A surface Si atom (bonded to H and 2 Si, and to C of the adsorbate; 0.1 Å above the adsorbate-free surface's top heavy atom; one of 2 alike) beside reacted NiCp2 (inserted into a surface Si-Si bond) on (2×1)-reconstructed Si(100) surface with each dimer atom capped by one H (coverage 0.85 per nm²) was studied in HSE06 ΔSCF on r2SCAN+rVV10 geometries (remark: its lab check passed, but had no case like this; other products may be lower), where its core-level Si 2p3/2 binding energy (from the vacuum level of the adsorbate-free surface, calibrated to one measured line) equals 104.25 eV and its core-level Si 2p3/2 binding-energy shift (relative to the substrate's own line) equals 0.34 eV.